First-principles data

single-silanol-terminated (101) surface of α-cristobalite SiO2 with a hydroxyl density of 4.9 nm⁻², etch step (*CH2)Si(CH3)3 + HF(g) → *CH3 + SiF(CH3)3(g) (HF breaking the last Si-C back bond), 1.63 nm² supercell
functional: HSE06-D3(BJ)//r2SCAN+rVV10 with a ωB97M-V cluster correction
remark: r2SCAN+rVV10 missed its lab check on barriers
forward barrier from the adsorbed state: 1.48 eV
energy of the transition state with respect to the infinitely separated reactants: 0.86 eV
reverse barrier from the adsorbed products: 2.70 eV